* a-Ga-Zn-O (cation ratio Ga:Zn = 2:1), Ga atom (bonded to 4 O; 2.99 Å from the defect) at an O vacancy (charge +2; the missing O was bonded to 2 Ga and 1 Zn; nearest metals Zn at 1.9 Å, Ga at 1.9 Å, Ga at 3.0 Å, Zn at 3.3 Å and Ga at 3.5 Å): r2SCAN (remark: such values missed their lab check; a learned potential made the glass) C_Q(⁷¹Ga) 16.4 MHz, quadrupolar asymmetry parameter ηQ 0.82
* Ga₂O₃ (amorphous), Ga atom (bonded to 5 O at 1.83 to 2.29 Å), quenched sample no. 7, free of defects: r2SCAN (remark: such values missed their lab check; a learned potential made the glass) C_Q(⁷¹Ga) 18.3 MHz, quadrupolar asymmetry parameter ηQ 0.49
* non-crystalline In–Ga–Zn oxide with [In]:[Ga]:[Zn] = 1:4:1, Ga atom (bonded to 4 O; 3.77 Å from the defect) at interstitial H (charge +1; as a hydroxyl; nearest metals Ga at 2.3 Å, Ga at 2.6 Å, In at 2.7 Å, Zn at 3.0 Å and Ga at 3.2 Å): HSE06 on r2SCAN geometries (remark: such values missed their lab check; a learned potential made the glass) C_Q(⁷¹Ga) 16.5 MHz
* a-In-Ga-O (cation ratio In:Ga = 1:5), Ga atom (bonded to 5 O at 1.85 to 1.99 Å), quenched sample no. 6, free of defects: r2SCAN (remark: such values missed their lab check; a learned potential made the glass) C_Q(⁷¹Ga) 9.3 MHz, quadrupolar asymmetry parameter ηQ 0.75
* a-Ga-Zn-O (cation ratio Ga:Zn = 5:1), Ga atom (bonded to 4 O; 3.21 Å from the defect) at an O vacancy holding one H (charge -1; as H on metal; the missing O was bonded to 3 Ga; nearest metals Ga at 1.5 Å, Ga at 1.5 Å, Ga at 1.8 Å, Ga at 3.3 Å and Ga at 3.5 Å): HSE06 on r2SCAN geometries (remark: such values missed their lab check; a learned potential made the glass; metals trap two of the electrons) C_Q(⁷¹Ga) 13.6 MHz
* non-crystalline In–Ga–Zn oxide with [In]:[Ga]:[Zn] = 2:3:1, Ga atom (bonded to 5 O; 2.97 Å from the defect) at an O vacancy with one H 6.0 Å away (charge -1; as H on metal; the missing O was bonded to 1 In and 2 Ga; the metals nearest to the vacant site are In at 2.0 Å, Zn at 2.3 Å, Ga at 2.5 Å, Ga at 3.0 Å and In at 3.1 Å): r2SCAN (remark: such values missed their lab check; a learned potential made the glass; it may ionize in a larger cell; metals trap two of the electrons, and in HSE06 such forms are almost never as stable as charge +1) C_Q(⁷¹Ga) 11.3 MHz, quadrupolar asymmetry parameter ηQ 0.66
* a-In-Ga-O (cation ratio In:Ga = 1:2), Ga atom (bonded to 4 O; 3.38 Å from the defect) at an O vacancy (charge 0; the missing O was bonded to 1 In and 2 Ga; nearest metals Ga at 1.7 Å, In at 1.8 Å, Ga at 2.4 Å, Ga at 3.4 Å and Ga at 3.4 Å): LAK on r2SCAN geometries (remark: such values missed their lab check; a learned potential made the glass; it may ionize in a larger cell; the sign means little, as η is near 1) C_Q(⁷¹Ga) -13.9 MHz